Computed values

cubic perovskite barium ruthenate (No. 221), strained +2.25% in shear between [110] and [001] by revTPSS → D(E) averaged from about 0.2 eV below to about 0.2 eV above E$_F$ 0.362 states/eV per atom, spin polarization ratio near the Fermi energy -21.78 %, largest local magnetic moment (spin contribution) 1.471 μ_B
Cu$_2$PbPAs (No. 99) by PBE+D3(BJ) → D(E) averaged from about 0.2 eV below to about 0.2 eV above E$_F$ 0.342 states/eV per atom